CaPd3S4 [Pm-3n], neutral vacant Pd site, 32-atom cell, chemical potentials of the pure elements; MACE-MPA-0 (machine-learned potential); formation enthalpy: 1.6 eV
MgTiCu4 [P4/mmm], neutral Ti-on-Cu antisite (9-fold site), 24-atom cell, from the pure elements; PET-OMat-S (machine-learned potential); formation enthalpy: 1.1 eV
CaCu3Sn4O12 [Im-3], neutral vacant O site, 40-atom cell, chemical potentials of the pure elements; r²SCAN; formation enthalpy: 4.2 eV
YbHg [Pm-3m], neutral Hg self-interstitial, Yb-rich environment, 32 atoms per supercell; PET-OMat-S (machine-learned potential); formation enthalpy: 3.5 eV
HfZrPtTe6 [P3m1], neutral vacant Te site (site 5 of 6), 36-atom cell, chemical potentials of the pure elements; MS-PBEl (remark: doubtful: it includes the strain energy of another functional's geometry); formation enthalpy: 1.6 eV
Sc7As2Te2 [Imm2], neutral vacant Te site (7-fold site), 33-atom cell, chemical potentials of the pure elements; HSE (remark: doubtful: it includes the strain energy of another functional's geometry); formation enthalpy: 3.9 eV
ZnGa2O4 [Imma], neutral Ga antisite on the Zn site, 28-atom cell, chemical potentials of the pure elements; HSE (remark: doubtful: it includes the strain energy of another functional's geometry); formation enthalpy: 0.9 eV
CsCuC2 [P4_2/mmc], neutral vacant C site, 32-atom cell, chemical potentials of the pure elements; r²SCAN; formation enthalpy: 3.9 eV
Y3ScIr4 [P4/mmm], neutral Ir antisite on the Sc site, 32-atom cell, chemical potentials of the pure elements; GGA-PBEsol; formation enthalpy: 3.6 eV
ordered Hf0.5Zr0.5Ni2 [F-43m], neutral Hf antisite on the Zr site, 24-atom cell, chemical potentials of the pure elements; r²SCAN; formation enthalpy: -0.2 eV
Sr3Ga8 [P-1], neutral vacant Ga site (site 2 of 4), Ga-rich environment, 44 atoms per supercell; HSE (remark: doubtful: it includes the strain energy of another functional's geometry); formation enthalpy: 2.0 eV
ordered Ba0.75Ca0.25Te [P2/c], neutral Ar interstitial, 32-atom cell, chemical potentials of the pure elements; HSE (remark: doubtful: it includes the strain energy of another functional's geometry); formation enthalpy: 2.2 eV
ordered In0.625Ga0.375As [Pm], neutral vacant In site (site 4 of 5), 32-atom cell, chemical potentials of the pure elements; r2SCAN+rVV10 (remark: doubtful); formation enthalpy: 3.6 eV
LaPd2Al2 [P4/nmm], neutral La-on-Al antisite (4-fold site), 30-atom cell, from the pure elements; r²SCAN; formation enthalpy: 1.3 eV
Sn3Sb4 [P-43m], neutral Sn interstitial, 28-atom cell, Sb-rich; optB88-vdW; formation enthalpy: 1.3 eV
AgInGeSe4 [I-4], neutral vacant In site, 35-atom cell, chemical potentials of the pure elements; r²SCAN; formation enthalpy: 3.7 eV
La2NiCdSb4 [P-4m2], neutral Ni antisite on the Cd site, 32-atom cell, chemical potentials of the pure elements; MACE-MPA-0 (machine-learned potential); formation enthalpy: -0.5 eV
Mg5Y [R32], neutral Mg vacancy (next to 10 Mg and 2 Y), 24-atom cell, Mg-rich; revTPSS (remark: doubtful: it includes the strain energy of another functional's geometry); formation enthalpy: 1.1 eV
Rb2Mn3Se4 [Ibam], neutral Mn antisite on the Rb site, 36-atom cell, chemical potentials of the pure elements; r²SCAN (remark: not the ground state); formation enthalpy: 3.8 eV
Nb6MoSn [Pm-3], neutral Nb-on-Mo antisite, 32-atom cell, from the pure elements; rev-vdW-DF2 (remark: doubtful: it includes the strain energy of another functional's geometry); formation enthalpy: 0.1 eV
RuCo3Si8 [Fmmm], neutral Si antisite on the Co site (site 2 of 2), 24-atom cell, chemical potentials of the pure elements; r2SCAN+rVV10 (remark: doubtful: it includes the strain energy of another functional's geometry); formation enthalpy: 1.7 eV
La2Pd3AuP4 [P-4m2], neutral P antisite on the Au site, 40-atom cell, chemical potentials of the pure elements; SevenNet-0 (machine-learned potential); formation enthalpy: 0.1 eV
LiZn2GaSe4 [I-42m], neutral Ga-on-Li antisite, 40-atom cell, from the pure elements; r2SCAN+D4 (remark: doubtful: it includes the strain energy of another functional's geometry); formation enthalpy: 3.5 eV
InAu2Bi [Pmmn], neutral Au antisite on the Bi site, 32-atom cell, chemical potentials of the pure elements; r2SCAN+rVV10; formation enthalpy: 0.5 eV
Y6ZnGeN8 [P-42m], neutral vacant N site (next to 1 Ge), 32-atom cell, chemical potentials of the pure elements; HSE (remark: doubtful: it includes the strain energy of another functional's geometry); formation enthalpy: 2.5 eV
CaLaRh4In2 [P-6m2], neutral La antisite on the In site, 32-atom cell, chemical potentials of the pure elements; GGA-PBEsol; formation enthalpy: -0.7 eV
CsMgBr3 [P63/mmc], neutral Mg vacancy, 30-atom cell, from the pure elements; HSE (remark: doubtful: it includes the strain energy of another functional's geometry); formation enthalpy: 7.6 eV
VCuGa2 [P4/mmm], neutral Ga antisite on the vanadium site, 32-atom cell, chemical potentials of the pure elements; HSE (remark: doubtful: it includes the strain energy of another functional's geometry); formation enthalpy: 3.1 eV
WMoRuNi [Pmmm], neutral Ni-on-W antisite, 32-atom cell, from the pure elements; PET-OMat-S (machine-learned potential); formation enthalpy: 0.4 eV
La2AuGe [P4/mmm], neutral La antisite on the Au site, 32-atom cell, chemical potentials of the pure elements; HSE (remark: doubtful: it includes the strain energy of another functional's geometry); formation enthalpy: 2.5 eV
In5GaAs3Sb3 [Cm], neutral In vacancy (site 4 of 5), 36-atom cell, from the pure elements; HSE (remark: doubtful: it includes the strain energy of another functional's geometry); formation enthalpy: 3.2 eV
TiMoNi4Si9 [Cm], neutral vacant Ni site (site 4 of 4), 45-atom cell, chemical potentials of the pure elements; GGA-PBEsol; formation enthalpy: 2.3 eV